First-principles data

DFT (r2SCAN) gives interstitial zinc in cubic cobalt disilicide in Fm-3m (remark: not checked against measurements) a formation energy relative to that of Zn's most stable site (extreme Co-rich limit, where a native defect costs no energy) of 0.79 eV, a formation energy relative to that of Zn's most stable site (extreme Si-rich limit, where a native defect costs no energy) of 1.38 eV and a formation energy relative to that of Zn's most stable site (chemical potentials midway between their two extremes) of 0.91 eV.
DFT (r2SCAN) predicts that zinc incorporated on the aluminum sublattice in cubic ruthenium monoaluminide in Pm-3m (remark: not checked against measurements) has a formation energy relative to that of Zn's most stable site (extreme Ru-rich limit, where a native defect costs no energy) of 0.00 eV, a formation energy relative to that of Zn's most stable site (extreme Al-rich limit, where a native defect costs no energy) of 1.40 eV and a formation energy relative to that of Zn's most stable site (chemical potentials midway between their two extremes) of 0.45 eV.